Simulation summary

a-InGaZnO₄ cooled at a rate of 3 × 10¹² K/s, O atom (bonded to 1 In and 2 Ga; 3.50 Å from the defect) at an O vacancy holding two H (charge 0; as two H on metals; the missing O was bonded to 1 In, 1 Ga and 2 Zn; nearest metals Ga at 1.9 Å, Zn at 2.2 Å, In at 2.4 Å, Zn at 2.5 Å and Ga at 3.5 Å) / HSE06 on r2SCAN geometries (remark: such values missed their lab check; a learned potential made the glass) / NQCC C_Q for ¹⁷O 4.62 MHz